Computed values

Task: estimate the GGA-PBEsol result for the (110) intermetallic FeNiCu2 surface (No. 99) (thickness t = 7.1 Å).
Answer: workfunction 4.72 eV

Q: What does GGA-PBEsol give for a (11-20)-oriented surface of calcium manganese antimonide (CaMn2Sb2) (No. 164) (thickness t = 8.3 Å) (remark: not the ground state)?
A: The workfunction is 3.94 eV.

Task: estimate the HSE result for a (10-10)-oriented surface of zirconium aluminum arsenide (Zr6AlAs2) (No. 189) (thickness t = 6.3 Å).
Answer: workfunction 3.60 eV

Task: estimate the GGA-PBEsol result for the (100) surface of Y2ZrAs3 (I4/mmm) (8.0 Å film).
Answer: workfunction 3.78 eV

Q: What does GGA-PBEsol give for a (100) film of nickel germanide (Ni5Ge) (~11 Å thick, outermost Ni replaced by Co)?
A: The workfunction is 4.51 eV.

Task: estimate the LDA result for a (100)-oriented surface of barium gold gallium germanide (BaAu2GaGe) (No. 129) (thickness t = 9.2 Å).
Answer: workfunction 3.89 eV

Task: estimate the GGA-PBEsol result for the (100) surface of BaCa3Pd (I4mm) (11.4 Å film).
Answer: workfunction 2.63 eV

Task: estimate the r²SCAN result for the (110) intermetallic CrRuIrGa surface (No. 216) (thickness t = 8.4 Å) (remark: not the ground state; doubtful).
Answer: workfunction 4.64 eV